Simulation summary

DFT-r2SCAN gives CoK₂S₃ [C2/m] a D_calc of 2.41 g cm⁻³, an energy relative to the most stable decomposition products of 73 meV/atom and an E_coh per atom of 3.41 eV atom⁻¹.
DFT-r2SCAN gives Ti₃Hf₂S₂ [C2/m] a D_calc of 8.13 g cm⁻³, an energy relative to the most stable decomposition products of 75 meV/atom, an E_coh per atom of 5.64 eV atom⁻¹ and a density of states at the Fermi level of 0.72 per eV per atom.
DFT-PBE predicts that CsHoTe2 [I-42d] has a formation energy per atom of -1.21 eV atom⁻¹.
DFT-r2SCAN predicts that NiFeMnAs [Cmcm] has a V/N of 13.4 Å³ per atom.
DFT-r2SCAN gives SrCoN [Cmcm] a D_calc of 4.94 g cm⁻³ and an E_coh per atom of 4.34 eV atom⁻¹.
r²SCAN+rVV10 gives TlLiO [Pmmn] a D_calc of 7.74 g cm⁻³, an energy relative to the most stable decomposition products of 20 meV/atom and an E_coh per atom of 3.60 eV atom⁻¹.
r²SCAN+rVV10 gives ThCI [C2/m] a D_calc of 7.72 g cm⁻³, an energy relative to the most stable decomposition products of -103 meV/atom, an E_coh per atom of 6.23 eV atom⁻¹ and a density of states at the Fermi level of 0.27 per eV per atom.
DFT-r2SCAN predicts that ThBaS₆ [Pm3̄] has a V/N of 22.4 Å³ per atom.
When V2O5 (rhombic, Pmmn) is measured, the density is 3.357 g/cm³ (291 K). r²SCAN+U predicts that vanadia [Cc] has a D_calc of 3.21 g cm⁻³ and an energy relative to the most stable decomposition products of 12 meV/atom.
DFT-r2SCAN predicts that Pt₃NaSbTe₅ [Cm] has a D_calc of 7.45 g cm⁻³, an energy relative to the most stable decomposition products of 66 meV/atom and an E_coh per atom of 3.68 eV atom⁻¹.
DFT-r2SCAN gives FeMnSr₄N₄ [Cm] a V/N of 18.2 Å³ per atom.
DFT-r2SCAN predicts that ZnMn₃P₂ [P4̄m2] has a calculated band gap Eg of 0.00 eV.
DFT-HSE06 gives HfCuTlSe₃ [Cmcm] a calculated direct band gap of 1.28 eV.
r²SCAN+rVV10 gives Mn₂SrP₂ [I4/mmm] a calculated direct band gap of 0.69 eV.
r²SCAN+rVV10 gives Pd₂CuLiCl₆ [P1̄] a D_calc of 3.98 g cm⁻³, an energy relative to the most stable decomposition products of 44 meV/atom and an E_coh per atom of 3.20 eV atom⁻¹.
DFT-r2SCAN gives AlZnNaAs₂ [I4̄m2] a D_calc of 4.00 g cm⁻³, an energy relative to the most stable decomposition products of 89 meV/atom and an E_coh per atom of 2.87 eV atom⁻¹.